DFT results

clean Si(100)-p(2×2) asymmetric-dimer surface after addition of 10.2 Cl/nm², one impact of a neutral 50 eV Ar atom, normally incident, offset 0.1 Å from the centre of the widest interatomic gap at the top, straight-line path 0.29 Å from the Cl 1.1 Å below the top and 0.60 Å from the Si 3.0 Å below the top, Ts = 0 K, depth positive into the host from its highest atom, negative above by r2SCAN molecular dynamics (remark: one trajectory, not a mean) → E_kin of the projectile at 35.3 fs 3.29 eV, E_kin of the projectile at 52.4 fs 2.17 eV, E_kin of the projectile at 123.2 fs 0.35 eV, E_kin of the projectile at 206.6 fs 0.30 eV, E_kin of the projectile at 290.3 fs 0.29 eV, E_kin of the projectile at 374.3 fs 0.29 eV
bare Mo(110), one impact of a neutral 25 eV Ne atom, incident along the normal, on a line that passes 0.87 Å from Mo at the top and 0.84 Å from Mo 2.1 Å below the top, slab at 0 K, depths below the host's highest atom, negative above it by r2SCAN molecular dynamics (remark: one trajectory, not a mean) → E_kin of the projectile at 33.5 fs 9.78 eV, E_kin of the projectile at 45.8 fs 13.67 eV, E_kin of the projectile at 51.4 fs 14.08 eV, E_kin of the projectile at 57 fs 14.21 eV, E_kin of the projectile at 68.1 fs 14.19 eV
rearranged form of bare β-Si3N4(0001), one impact of a neutral 50 eV Ar atom, incident at 75° from the normal, on a line that passes 0.98 Å from N at the top and 1.38 Å from Si 0.6 Å below the top, slab at 0 K, depths below the host's highest atom, negative above it by r2SCAN molecular dynamics (remark: one trajectory, not a mean) → E_kin of the projectile at 25.9 fs 49.72 eV, E_kin of the projectile at 30.1 fs 49.56 eV, E_kin of the projectile at 53.9 fs 38.24 eV, E_kin of the projectile at 75 fs 37.16 eV, E_kin of the projectile at 99.2 fs 37.63 eV, E_kin of the projectile at 128.1 fs 37.66 eV